alpha-alumina, Si–H defect pair (Si$_{Al}$–H$_{i}$), charge -1, spin 1/2, about C3 symmetry, nucleus: Al with 6 O at 1.78 to 1.99 Å, 3.94 Å from the atom with the most spin, mean of 3 alike / HSE06 (remark: the isotropic part lacks core polarization) / smallest-magnitude principal value of the ²⁷Al hyperfine tensor: 4.49 MHz / principal ²⁷Al hyperfine coupling of second-largest magnitude: 5.08 MHz / aluminum-27 A-tensor principal value with the largest magnitude: 6.28 MHz